amorphous InGaZnO4, O atom (neighbours Ga at 1.85 Å (which has 4 O), In at 2.19 Å (6 O), In at 2.23 Å (6 O), In at 2.63 Å (6 O); 3.93 Å from the defect) at an O vacancy (charge +2; the missing O was bonded to 2 Ga and 1 Zn; nearest metals Ga at 2.3 Å, Zn at 2.4 Å, Ga at 2.4 Å, Ga at 3.1 Å and In at 3.5 Å)
functional: r²SCAN ΔSCF
remark: not checked against measurements; a learned potential made the glass; without the cell's charged background, about 0.2 eV higher per unit of positive charge
core-level O 1s binding-energy shift (relative to its element's mean in the defect-free film): -0.10 eV

non-polar orthorhombic (Pbcn) HfO2 with Ce on 12.5% of the cation sites, with the dopants filling adjacent cation planes in turn, normal to the polar phase's c axis, Hf28Ce4O64 periodic cell, no epitaxial constraint, relaxed lattice
functional: r²SCAN+rVV10
remark: not checked against measurements
energy relative to the polar Pca21 phase: 61.9 meV per formula unit

amorphous In-Ga-Zn-O (In:Ga:Zn = 1:3:2), H atom (of a hydroxyl; nearest O at 0.980 and 2.00 Å; its O has Ga at 1.92 Å (which has 5 O), In at 2.18 Å (5 O)) at interstitial H (charge +1; as a hydroxyl; nearest metals Ga at 2.5 Å, In at 2.6 Å, Zn at 2.7 Å, Ga at 2.9 Å and Ga at 3.3 Å)
functional: LAK on r²SCAN geometries
remark: such values missed their lab check, which had only other elements; a learned potential made the glass
quadrupole coupling C_Q of ²H: 0.249 MHz
field-gradient asymmetry η: 0.07

the Σ3 (111)[1-10] symmetric tilt grain boundary in rock-salt ZrN
functional: r²SCAN + Landauer transport
remark: this method missed its lab check on pure metals' clean boundaries; may not be converged
specific resistance: 0.688 fΩ m²
mean electron reflection probability: 44.5 %
Landauer conductance per area: 0.6472 ×10¹⁵ S/m²

O dangling bond (backed by one Si) with Cl in place of the O near the interface of SiO2 on Si(001), a-SiO2 side of interface 1, d = 4.0 Å
functional: HSE06
remark: one site in one model; shallow levels aren't counted
stable charge across the gap of Si: 0.00 e

free pair of neutral zirconium and rhodium atoms, lowest-energy state found, with respect to the isolated atoms
functional: scalar-relativistic PBE0
remark: not checked against measurements
interaction energy (0.3 Å apart): 10682.8 eV
interaction energy (0.35 Å apart): 7283.2 eV
interaction energy (0.4 Å apart): 5142.4 eV
interaction energy (0.45 Å apart): 3608.9 eV
interaction energy (0.5 Å apart): 2607.2 eV
interaction energy (0.6 Å apart): 1473.3 eV

the reaction CH2CCC* → CH2C* + C2* on Ru(10-15)
functional: RPBE//rev-vdW-DF2
remark: not checked against measurements
reaction energy (each species adsorbed separately): -0.59 eV

α-Al2O3(0001) (hydroxylated, bridging OH: 15.3 nm⁻²), band of the bend of OH bonded to two Al (mixed with the symmetric N-C stretch of CH3 bonded to N; rock of CH3 bonded to N; the higher in wavenumber of 2 such; 2 modes per cell) at the reacting site after the step O-H* + SiMe2(NMe2)2 → O-SiMe2(NMe2)* + HNMe2, simulation cell of 1.4 nm²
functional: rev-vdW-DF2
remark: not checked against measurements; the product may have lower forms
infrared intensity (per cell, field normal to the surface): 23 km/mol

amorphous In-Ga-Zn-O (In:Ga:Zn = 4:1:1), O atom (neighbours Ga at 1.87 Å (which has 4 O), Ga at 1.88 Å (3 O), In at 2.15 Å (5 O); 3.97 Å from the defect) at an O vacancy holding one H (charge 0; as H on metal; the missing O was bonded to 3 In and 1 Ga; nearest metals In at 2.1 Å, In at 2.4 Å, Ga at 2.6 Å, In at 3.0 Å and In at 3.0 Å)
functional: LAK on r²SCAN geometries
remark: not checked against measurements; a learned potential made the glass; this form is never the stable one in HSE06
isotropic ¹⁷O hyperfine coupling: -47.5 MHz
principal ¹⁷O hyperfine value (smallest in size): -36.7 MHz
principal ¹⁷O hyperfine value (middle in size): -37.0 MHz
principal ¹⁷O hyperfine value (largest in size): -68.9 MHz

gaseous methanesulfonic acid (MeSO3H), O atom (bonded to S; one of 2 alike), isolated-molecule calculation
functional: HSE06 ΔSCF on r²SCAN+rVV10 geometries
core-level O 1s binding energy (from the vacuum level, calibrated to one measured line): 538.40 eV
core-level O 1s binding-energy shift (relative to O bonded to 2 H in gaseous H2O): -1.50 eV

wurtzite zinc oxide, H at an interstitial site (H_i), defect charge of +1
functional: r²SCAN
Bader charge of O (one atom 4.3 Å from the defect's centre): -1.30 e
Bader charge of Zn (mean over 3 atoms 4.4 Å from the defect's centre): 1.26 e

N2 adsorbed on the Mo(111) surface
functional: rev-vdW-DF2
remark: this method missed its lab check on binding energies
harmonic free energy of adsorption at 10 Pa (200 °C): -0.25 eV
harmonic free energy of adsorption at 10 Pa (300 °C): 0.00 eV
harmonic free energy of adsorption at 10 Pa (400 °C): 0.24 eV